{"compound": "the transition state for diffusion of F into the Rh(111) surface", "system": "1.8 F atoms/nm², between its most stable site on the surface and that 2.15 to 4.3 Å deep", "method": "rev-vdW-DF2", "remark": "the saddle leads to a state with a displaced host atom", "vertical offset of F above the highest atoms of the clean substrate [Å]": -1.39, "shortest F–Rh distance [Å]": 1.94, "Bader charge on F [e]": -0.64}
{"compound": "substitutional F at a top-layer Al site of the Al/Ir-terminated IrAl(110) surface", "system": "F displaced from the lattice site after relaxation", "method": "rev-vdW-DF2", "vertical offset of F above the highest atoms of the clean substrate [Å]": 1.25, "off-site displacement of F [Å]": 2.33, "shortest F–Al distance [Å]": 1.78, "Bader charge on F [e]": -0.80, "maximum displacement of the host atoms [Å]": 0.17}
{"compound": "Pd(100) with one Pd atom 3.9 Å below the surface replaced by F", "method": "rev-vdW-DF2", "vertical offset of F above the highest atoms of the clean substrate [Å]": -3.99, "off-site displacement of F [Å]": 0.11, "shortest F–Pd distance [Å]": 2.67, "Bader charge on F [e]": -0.66, "maximum displacement of the host atoms [Å]": 0.06}
{"compound": "F in place of one Si atom 5.1 Å below the Si-terminated C49-TiSi2(021) surface", "system": "axes a < c < b", "method": "rev-vdW-DF2", "remark": "the real surface would probably be partly covered by its own adatoms", "vertical offset of F above the highest atoms of the clean substrate [Å]": -4.56, "off-site displacement of F [Å]": 0.80, "shortest F–Si distance [Å]": 1.86, "Bader charge on F [e]": -0.91, "maximum displacement of the host atoms [Å]": 0.14}
{"compound": "F in a subsurface interstitial site of stepped Mo(321)", "system": "1.8 F nm⁻², minimum-energy site for 2.15 Å ≤ depth ≤ 4.3 Å", "method": "rev-vdW-DF2", "vertical offset of F above the highest atoms of the clean substrate [Å]": -4.46, "shortest F–Mo distance [Å]": 2.05, "Bader charge on F [e]": -0.81}
{"compound": "CsCl-type RuSi(110) slab with one F-for-Si substitution 2.1 Å below its Ru/Si-terminated surface", "method": "rev-vdW-DF2", "vertical offset of F above the highest atoms of the clean substrate [Å]": -1.77, "off-site displacement of F [Å]": 0.34, "shortest F–Ru distance [Å]": 2.10, "Bader charge on F [e]": -0.66, "maximum displacement of the host atoms [Å]": 0.13}
{"compound": "one F-for-Al substitution 1.1 Å deep in Al₃Ti(110) with Al termination", "system": "F displaced from the lattice site after relaxation", "method": "rev-vdW-DF2", "vertical offset of F above the highest atoms of the clean substrate [Å]": 0.27, "off-site displacement of F [Å]": 1.90, "shortest F–Al distance [Å]": 1.85, "shortest F–Ti distance [Å]": 2.07, "Bader charge on F [e]": -0.91, "maximum displacement of the host atoms [Å]": 0.27}
{"compound": "substitutional F at a top-layer Si site of the Si-terminated Mo₃Si(110) surface", "system": "F displaced from the lattice site after relaxation", "method": "rev-vdW-DF2", "vertical offset of F above the highest atoms of the clean substrate [Å]": 0.92, "off-site displacement of F [Å]": 1.70, "shortest F–Mo distance [Å]": 2.11, "Bader charge on F [e]": -0.70, "maximum displacement of the host atoms [Å]": 0.20}
{"compound": "subsurface interstitial F under the Al/Sc-terminated Al3Sc(111) surface", "system": "1.1 F atoms/nm², most stable site 2.15 to 4.3 Å deep", "method": "rev-vdW-DF2", "vertical offset of F above the highest atoms of the clean substrate [Å]": -3.22, "shortest F–Al distance [Å]": 1.96, "shortest F–Sc distance [Å]": 2.20, "Bader charge on F [e]": -1.11}
{"compound": "substitutional F at a top-layer Si site of the Si-terminated PtSi(011) surface", "system": "cell edges b₀ < a₀ < c₀, F sits off the site in the optimized structure", "method": "rev-vdW-DF2", "remark": "metastable, as the impurity lies over 1 eV lower away from the site", "vertical offset of F above the highest atoms of the clean substrate [Å]": 0.66, "off-site displacement of F [Å]": 1.79, "shortest F–Pt distance [Å]": 2.14, "Bader charge on F [e]": -0.63, "maximum displacement of the host atoms [Å]": 0.29}
{"compound": "ZrSi₂(021) slab with one F atom substituted at the Zr site 4.6 Å below its Si-terminated surface", "system": "axes c < a < b, F relaxes off the site", "method": "rev-vdW-DF2", "vertical offset of F above the highest atoms of the clean substrate [Å]": -3.90, "off-site displacement of F [Å]": 1.25, "shortest F–Si distance [Å]": 1.73, "Bader charge on F [e]": -0.92, "maximum displacement of the host atoms [Å]": 0.62}
{"compound": "atomic F on the Si-terminated tetragonal MoSi2(112) surface", "system": "F at 1.2 at./nm², strongest binding site", "method": "rev-vdW-DF2", "vertical offset of F above the highest atoms of the clean substrate [Å]": 1.75, "shortest F–Si distance [Å]": 1.64, "Bader charge on F [e]": -0.85}
{"compound": "F_Si defect 3.8 Å beneath the Co/Si-terminated (110) surface of CoSi₂", "method": "rev-vdW-DF2", "vertical offset of F above the highest atoms of the clean substrate [Å]": -3.81, "off-site displacement of F [Å]": 0.10, "shortest F–Co distance [Å]": 2.19, "Bader charge on F [e]": -0.71, "maximum displacement of the host atoms [Å]": 0.10}
{"compound": "one F-for-Si substitution 4.2 Å deep in TaSi₂(101̄2) with Si termination", "method": "rev-vdW-DF2", "vertical offset of F above the highest atoms of the clean substrate [Å]": -3.87, "off-site displacement of F [Å]": 0.47, "shortest F–Ta distance [Å]": 2.18, "shortest F–Si distance [Å]": 2.62, "Bader charge on F [e]": -0.78, "maximum displacement of the host atoms [Å]": 0.18}
{"compound": "W(100) with one W atom 4.6 Å below the surface replaced by F", "system": "F displaced from the lattice site after relaxation", "method": "rev-vdW-DF2", "vertical offset of F above the highest atoms of the clean substrate [Å]": -5.56, "off-site displacement of F [Å]": 0.92, "shortest F–W distance [Å]": 2.25, "Bader charge on F [e]": -0.77, "maximum displacement of the host atoms [Å]": 0.06}
{"compound": "F absorbed interstitially just beneath the NiSi(111) surface with Ni/Si termination", "system": "axes b < a < c, 1.3 F atoms/nm², most stable site up to 2.15 Å deep", "method": "rev-vdW-DF2", "remark": "a host atom moved far off its site; metastable, as a structure with a displaced host atom lies lower", "vertical offset of F above the highest atoms of the clean substrate [Å]": -1.73, "shortest F–Si distance [Å]": 1.84, "Bader charge on F [e]": -0.94}
{"compound": "F in place of one Ti atom 5.1 Å below the Si/Ti-terminated Ti5Si3(0001) surface", "system": "F relaxes off the site", "method": "rev-vdW-DF2", "vertical offset of F above the highest atoms of the clean substrate [Å]": -3.76, "off-site displacement of F [Å]": 2.32, "shortest F–Ti distance [Å]": 2.17, "Bader charge on F [e]": -0.84, "maximum displacement of the host atoms [Å]": 0.13}
{"compound": "F in place of one Ti atom 4.5 Å below the Ti(0001) surface", "system": "F relaxes off the site", "method": "rev-vdW-DF2", "remark": "magnetic, but relaxed without spin", "vertical offset of F above the highest atoms of the clean substrate [Å]": -3.43, "off-site displacement of F [Å]": 1.86, "shortest F–Ti distance [Å]": 2.14, "Bader charge on F [e]": -0.88, "maximum displacement of the host atoms [Å]": 0.24}
{"compound": "substitutional F at a top-layer Si site of the Si-terminated tetragonal WSi₂(112) surface", "system": "F displaced from the lattice site after relaxation", "method": "rev-vdW-DF2", "vertical offset of F above the highest atoms of the clean substrate [Å]": 0.84, "off-site displacement of F [Å]": 2.33, "shortest F–Si distance [Å]": 1.66, "Bader charge on F [e]": -0.87, "maximum displacement of the host atoms [Å]": 0.41}
{"compound": "Ru(101̄0) with one Ru atom 0.7 Å below the surface replaced by F", "system": "F displaced from the lattice site after relaxation", "method": "rev-vdW-DF2", "remark": "metastable, as the impurity lies lower away from the site", "vertical offset of F above the highest atoms of the clean substrate [Å]": 0.95, "off-site displacement of F [Å]": 2.13, "shortest F–Ru distance [Å]": 2.18, "Bader charge on F [e]": -0.67, "maximum displacement of the host atoms [Å]": 0.06}
{"compound": "F_Ni substitutional defect 4.4 Å beneath the Ni-terminated (100) surface of δ-Ni₂Si", "system": "axis convention b < a < c", "method": "rev-vdW-DF2", "vertical offset of F above the highest atoms of the clean substrate [Å]": -4.06, "off-site displacement of F [Å]": 0.62, "shortest F–Si distance [Å]": 1.80, "Bader charge on F [e]": -0.89, "maximum displacement of the host atoms [Å]": 0.27}